crystal; symmetry; system; functional; remark; result
tetragonal Ga4SnSb2Se; I-42m, #121; Se_Sb center, growth conditions giving the lowest defect formation energy; r2SCAN+rVV10 with HSE06 band edges; -; "E_f(q = +1, EF = E_VBM) 0.17 eV; E_f(q = 0, EF = E_VBM) 0.83 eV; E_f(q = -1, EF = E_VBM) 2.12 eV"
monoclinic Li2Ti6O13; C2/m, #12; Er_Li center, growth conditions giving the lowest defect formation energy; r2SCAN with HSE06 band edges; further charges may be stable; "E_f(q = +2, EF = E_VBM) -6.27 eV; E_f(q = +1, EF = E_VBM) -2.33 eV"
delafossite CuGaO2; -; C_O center, growth conditions giving the lowest defect formation energy; r2SCAN with HSE06 band edges; -; "E_f(q = +1, EF = E_VBM) 6.74 eV; E_f(q = 0, EF = E_VBM) 6.58 eV; E_f(q = -1, EF = E_VBM) 7.80 eV; E_f(q = -2, EF = E_VBM) 9.62 eV"
monoclinic Ba2MgGa2P4; C2/m, #12; V_P center, Wyckoff 4i, x = 0.48, y = 0, z = 0.23, growth conditions giving the defect its lowest formation energy; r2SCAN with HSE06 band edges; further charges may be stable; "E_f(q = +3, EF = E_VBM) -0.78 eV; E_f(q = +1, EF = E_VBM) -0.14 eV"